At the HSE06 (relaxed in HSE06) level, low-density amorphous InGaZnO₄ (5.24 g/cm³) containing one interstitial O₂ molecule (site bordering a void, geometry at charge 0: spin-triplet O₂, both O atoms without metal bonds) (remark: a learned potential made the glass; not checked against measurements, and a related check on crystals missed; one site in one model; includes a lasting rearrangement of the glass) shows a transition level below conduction band (0/-2) of 0.21 eV.